First-principles data

Calculations on the gas-phase dissociative ionization e⁻ + SiMe2(iPr) → SiMe2 + iPr⁺ + 2 e⁻ with PBE0-D3(BJ)//ωB97X-D3(BJ) (remark: not checked against measurements) yield a thermochemical threshold energy at 0 K of 9.82 eV.
With ωB97M-V//ωB97X-D3(BJ), we obtain for dissociative electron ionisation of isolated In(NH2)3 (products: In(NH2)2, NH2⁺, 2 e⁻) (remark: not checked against measurements) a thermochemical threshold energy at 0 K of 14.18 eV.
With r²SCAN-D4//ωB97X-D3(BJ), we obtain for the gas-phase ion-pair formation e⁻ + MoF(NH2) → Mo(NH2)⁺ + F⁻ + e⁻ (remark: not checked against measurements) a thermochemical threshold energy at 0 K of 9.09 eV.
Calculations on the reaction HNCO(g) + e⁻ → NCO⁺(g) + H(g) + 2e⁻ (parent molecule: isocyanic acid) with PBE0-D3(BJ)//ωB97X-D3(BJ) yield a thermochemical threshold energy at 0 K of 16.37 eV.
Calculations on gas-phase negative ion formation via e⁻ + LaHCl2 → LaCl2⁻ + H with B2GP-PLYP-D3(BJ)//ωB97X-D3(BJ) (remark: not checked against measurements) yield a thermochemical threshold energy at 0 K of 1.46 eV.
With B2GP-PLYP-D3(BJ)//ωB97X-D3(BJ), we obtain for the gas-phase ion-pair formation e⁻ + WF2Cl → WF2⁺ + Cl⁻ + e⁻ (remark: not checked against measurements) a thermochemical threshold energy at 0 K of 8.99 eV.
Calculations on ion-pair production in the gas phase (e + IrHF2 → IrHF⁺ + F⁻ + e) with ωB97M-V//ωB97X-D3(BJ) (remark: not checked against measurements) yield a thermochemical threshold energy at 0 K of 10.74 eV.
Calculations on the gas-phase dissociative electron attachment e⁻ + GaEtCl → GaEt + Cl⁻ with ωB97M-V//ωB97X-D3(BJ) (remark: not checked against measurements) yield a thermochemical threshold energy at 0 K of -0.60 eV.